First-principles data

Calculations on Ca2SbI (space group Pnma) with r2SCAN meta-GGA yield a formation energy of -1.4 eV/atom.
Calculations on ScCoGe (space group Pnma) with r2SCAN meta-GGA yield a formation energy of -0.7 eV/atom.
Calculations on Tl2CuNiF6 (space group P4/mmm) with r2SCAN meta-GGA yield a formation energy of -2.0 eV/atom.
With DFT (PBE), we obtain for HfGeTe4 (space group Cmc21) a formation energy of -0.5 eV/atom.
With HSE06 hybrid DFT, we obtain for Li2BaAg2S3 (space group P-4m2) a formation energy of -1.1 eV/atom.
With r2SCAN meta-GGA, we obtain for Fe5O8 (space group F-43m) a formation energy of -1.5 eV/atom.
With r2SCAN meta-GGA, we obtain for Na3RhF6 (space group P21/c) a formation energy of -2.6 eV/atom.
Calculations on EuAl2Se4 (space group Cccm) with r2SCAN+rVV10 yield a formation energy of -1.4 eV/atom.
Calculations on KNaMnO2 (space group Cccm) with r2SCAN meta-GGA yield a formation energy of -1.6 eV/atom.
Calculations on Np3Ir4Ge4 (space group Immm) with r2SCAN meta-GGA yield a formation energy of -0.7 eV/atom.
Calculations on Ni8VS8 (space group Fm-3m) with r2SCAN meta-GGA yield a formation energy of -0.6 eV/atom.
Calculations on Ta2V3Cu (space group P63/mmc) with r2SCAN meta-GGA yield a formation energy of 0.0 eV/atom.
With r2SCANh, we obtain for MgZn3O4 (space group Pm-3m) a formation energy of -1.9 eV/atom.
With r2SCAN meta-GGA, we obtain for CsK2RhF6 (space group R3m) a formation energy of -2.6 eV/atom.
Calculations on LiMn2Cl4 (space group P-3m1) with r2SCAN+U+rVV10 yield a formation energy of -1.5 eV/atom.
With DFT (PBE), we obtain for FeCoSi2 (space group P21) a formation energy of -0.6 eV/atom.
Experiment gives V3O5 (P2/c) a formation enthalpy of -2.5043 eV/atom (298 K). Calculations on high-temperature V3O5 with r2SCAN+U yield a formation energy of -2.5 eV/atom.
With r2SCAN+rVV10, we obtain for NiMn2P3O9F3 (space group Cmc21) a formation energy of -2.4 eV/atom.
With r2SCAN meta-GGA, we obtain for WReOsB (space group Cmc21) a formation energy of -0.2 eV/atom.
Calculations on KCuMnF6 (space group Pccm) with r2SCAN meta-GGA yield a formation energy of -2.6 eV/atom.
Calculations on V2Ni7Ge (space group C2/m) with r2SCAN meta-GGA yield a formation energy of -0.2 eV/atom.
With r2SCAN meta-GGA, we obtain for MgCoNi (space group P3m1) a formation energy of -0.1 eV/atom.
Calculations on RbLaCdTe3 (space group Cmcm) with r2SCAN+rVV10 yield a formation energy of -1.3 eV/atom.
With HSE06 hybrid DFT, we obtain for Na2BaO2 (space group I-42d) a formation energy of -1.7 eV/atom.